Calculated properties

1. CrTaC [P3m1, no. 156]: PBEsol lowest Γ-point phonon frequency excluding acoustic modes (imaginary reported as negative) 202.3 cm-1
2. Ga2InPAs2 [Cm, no. 8]: r2SCAN K_0 71 GPa
3. ZnPd5As [P4/mmm], on the lattice of MgPd5As: HSE06 lowest Γ-point phonon frequency excluding acoustic modes (imaginary reported as negative) 78.12 cm-1
4. Al2GaCuLa [Imm2, no. 44], constrained to the LaPdGaAl2 lattice: MS2 computed bandgap energy 0.00 eV
5. CoSiSO2 [Pmc21], at 4 GPa: r2SCAN computed bandgap energy 0.72 eV
6. AlGa2ScN4 [P2/m, no. 10]: r2SCAN effective mass of electrons 0.30 m_e
7. RbClF [I4/mmm, no. 139]: PBEsol+D3 mean atomic volume 23.8 Å³ per atom
8. CdZr2N [Cmcm, no. 63]: PET-OMat-S (machine-learned potential) (remark: without LO-TO splitting) highest optical phonon frequency at Γ 515 cm-1